GGA-PBEsol predicts that VPt2Ni2 [C2/m] has an average DOS within approximately ±0.2 eV of the Fermi level of 1.336 states/eV per atom, a Voigt–Reuss–Hill shear modulus of 101.4 GPa, a polycrystalline Young's modulus (Hill) of 269.3 GPa, a Poisson's ratio (Hill) of 0.328, a longitudinal wave velocity of the polycrystalline aggregate of 5.205 km/s and a polycrystalline shear wave velocity of 2.635 km/s.
DFT-LDA predicts that Y₂AlSi₂ [Immm] (+1% biaxial strain in the (001) plane) has an average DOS within approximately ±0.2 eV of the Fermi level of 0.507 states/eV per atom, an E_strained − E_unstrained of 2.218 meV per atom and an average in-plane stress (tensile positive) of 1.827 GPa.
DFT-LDA gives ZrSSe [P-3m1] a cell volume per atom of 22.1 Å³ per atom.
HSE gives SiGe₇ [P-4m2] (-3% uniaxial strain along [110]) a length of lattice vector a of 3.957 Å, a c lattice constant of 11.37 Å, a mass per unit volume of 5.008 g cm⁻³, an average nearest-neighbor distance ⟨dNN⟩ of 2.431 Å, a shortest bond length from Ge to its first coordination sphere of 2.409 Å and a longest Ge–X distance (X = first-shell neighbor) of 2.447 Å.
MACE-MPA-0 (machine-learned potential) predicts that TaRuNiCu [Pmmm] has a cell volume per atom of 13.5 Å³ per atom.
GGA-PBEsol gives HfZr₂Nb₆Mo₃ [Cmmm] (remark: doubtful: the k-mesh, or the interpolation on it, may be too coarse) a length of lattice vector a of 4.555 Å and a cell length b of 13.69 Å.
HSE gives AlB₂P₂Sb [P3m1] a computed energy gap of 1.04 eV.
r²SCAN predicts that Ag₅Sn [P-62m] (+1% biaxial strain in the (0001) plane) has a min. optical phonon freq. at Γ (imag. as negative) of 63.48 1/cm.
GGA-PBEsol gives SiGe [P-3m1] an energy difference ΔE with respect to the zincblende phase of 10.08 meV per atom.
PET-OMat-S (machine-learned potential) predicts that GaAl₂PAs₂ [I-4m2] (+1.2% biaxial strain in the (001) plane) has an E_strained − E_unstrained of 2.234 meV per atom and an average in-plane stress (tensile positive) of 1.295 GPa.
GGA-PBEsol gives CsZnInBr₅Cl [P1] a computed energy gap of 2.81 eV.
PET-OMAD-S (machine-learned potential) predicts that AgSc2Au [Fm-3m] has a ΔEf of -0.58 eV per atom.